Simulation summary

When CuPdO2 (I4122, #98) is calculated with DFT (r2SCAN), the density ρ is 7.24 g cm⁻³, the energy relative to competing phases is -33 meV atom⁻¹ and the cohesive energy is 4.13 eV/atom. We ran r²SCAN+rVV10 on ThTeSe2 (P21/m) and found that its density ρ is 6.98 g cm⁻³, its energy relative to competing phases is 51 meV atom⁻¹ and its cohesive energy is 5.04 eV/atom. When BeSb2 (C2221, #20) is calculated with DFT (r2SCAN), the density ρ is 4.93 g cm⁻³ and the energy relative to competing phases is 51 meV atom⁻¹. We ran DFT-PBE on LiMnVF6 (P-31c, #163) and found that its density ρ is 3.55 g cm⁻³, its energy relative to competing phases is 3 meV atom⁻¹ and its cohesive energy is 4.69 eV/atom. Measurements on LiMnVF6 (trigonal, LiMnGaF6 type, P321) find a density of 3.705 g/cm³ (X-ray density). When Na4Ni3ScO8 (C2/m, #12) is calculated with DFT (r2SCAN), the density ρ is 4.49 g cm⁻³, the energy relative to competing phases is 45 meV atom⁻¹, the cohesive energy is 4.60 eV/atom and the electronic density of states at the Fermi level N(E_F) is 0.06 per eV per atom. When Nd2NiO4 (I4/mmm, #139) is calculated with r²SCAN+U, the density ρ is 7.56 g cm⁻³ and the energy relative to competing phases is 46 meV atom⁻¹. We ran r²SCAN+U+rVV10 on Cs2FeCrBr6 (Cc, #9) and found that its density ρ is 4.57 g cm⁻³. We ran DFT-PBE on SrPtGe3 (I4mm, #107) and found that its density ρ is 7.85 g cm⁻³, its energy relative to competing phases is -44 meV atom⁻¹, its cohesive energy is 4.29 eV/atom and its electronic density of states at the Fermi level N(E_F) is 0.32 per eV per atom. When Mn2C (P-31m, #162) is calculated with DFT (r2SCAN), the density ρ is 6.50 g cm⁻³, the energy relative to competing phases is 37 meV atom⁻¹, the cohesive energy is 4.73 eV/atom and the electronic density of states at the Fermi level N(E_F) is 0.58 per eV per atom. When Na3Y3Te2Se4 (R3m, #160) is calculated with DFT (r2SCAN), the density ρ is 4.53 g cm⁻³, the energy relative to competing phases is 23 meV atom⁻¹ and the cohesive energy is 4.36 eV/atom. When Mn2CoNi (P4/mmm, #123) is calculated with DFT (r2SCAN), the density ρ is 7.89 g cm⁻³, the cohesive energy is 4.20 eV/atom and the electronic density of states at the Fermi level N(E_F) is 0.483 per eV per atom. We ran DFT (r2SCAN) on K2PdC2 (P-3m1, #164) and found that its density ρ is 2.91 g cm⁻³, its energy relative to competing phases is -25 meV atom⁻¹ and its cohesive energy is 4.27 eV/atom. When Li2PaAs2 (P-3m1, #164) is calculated with DFT (r2SCAN), the density ρ is 6.10 g cm⁻³ and the cohesive energy is 4.07 eV/atom. We ran DFT-PBE on U4Ru7As6 (Im-3m, #229) and found that its density ρ is 12.08 g cm⁻³, its energy relative to competing phases is -86 meV atom⁻¹, its cohesive energy is 5.86 eV/atom and its electronic density of states at the Fermi level N(E_F) is 0.96 per eV per atom. We ran DFT (LDA) on C15 ThRu2 and found that its density ρ is 13.56 g cm⁻³ and its electronic density of states at the Fermi level N(E_F) is 1.33 per eV per atom. We ran r²SCAN+rVV10 on Cr5O12Cl3 (R3, #146) and found that its density ρ is 2.77 g cm⁻³, its energy relative to competing phases is 160 meV atom⁻¹ and its cohesive energy is 4.40 eV/atom. When lithium manganese(III) oxide (LiMnO2) (C2/c, #15) is calculated with DFT (r2SCAN), the density ρ is 4.27 g cm⁻³, the energy relative to competing phases is 25 meV atom⁻¹ and the cohesive energy is 4.78 eV/atom. Measurements on LiMnO2 (orthorhombic, Pmmn) find a density of 4.2 g/cm³. We ran r²SCAN+U+rVV10 on germanium dioxide (GeO2) (P-3m1, #164) and found that its density ρ is 5.38 g cm⁻³. Experiment gives GeO2 (phase not stated) a density of 4.25 g/cm³. We ran DFT (r2SCAN) on PrAg4Zn (P63mc, #186) and found that its density ρ is 9.05 g cm⁻³ and its electronic density of states at the Fermi level N(E_F) is 0.423 per eV per atom. When LuIr2Si (R-3m) is calculated with DFT-PBE, the density ρ is 14.71 g cm⁻³, the energy relative to competing phases is 15 meV atom⁻¹, the cohesive energy is 6.80 eV/atom and the electronic density of states at the Fermi level N(E_F) is 0.44 per eV per atom. We ran DFT (r2SCAN) on Fe3Zn (P63/mmc, #194) and found that its density ρ is 7.92 g cm⁻³, its energy relative to competing phases is 59 meV atom⁻¹, its cohesive energy is 3.82 eV/atom and its electronic density of states at the Fermi level N(E_F) is 0.66 per eV per atom. We ran DFT (r2SCAN) on Mg2Ti2C (P-3m1, #164) and found that its density ρ is 3.11 g cm⁻³, its energy relative to competing phases is -4 meV atom⁻¹, its cohesive energy is 4.53 eV/atom and its electronic density of states at the Fermi level N(E_F) is 0.46 per eV per atom. We ran r²SCAN+D4 on NbTeSe (C2/m, #12) and found that its density ρ is 6.72 g cm⁻³, its energy relative to competing phases is 11 meV atom⁻¹ and its electronic density of states at the Fermi level N(E_F) is 0.63 per eV per atom. When sodium hexabromoplatinate(IV) (Na2PtBr6) (Fm-3m, #225) is calculated with r²SCAN+rVV10, the density ρ is 4.65 g cm⁻³, the energy relative to competing phases is 87 meV atom⁻¹ and the cohesive energy is 2.84 eV/atom.